Simulation summary

## SnGeSi₄ (P-1), Si_Ge× defect, pure-element reservoirs, 36-atom supercell
PET-OMAD-S (machine-learned potential) results
energy of formation: 0.03 eV

## ordered Ge₀.₂₅Si₀.₇₅ (Pmm2), V_Si× defect (site 3 of 3), in-plane biaxial strain of +1%, (100) orientation (pseudocubic {110}), 32-atom simulation cell, Si-rich growth conditions
RPBE results
remark: doubtful: it includes the strain energy of another functional's geometry
energy of formation: 2.85 eV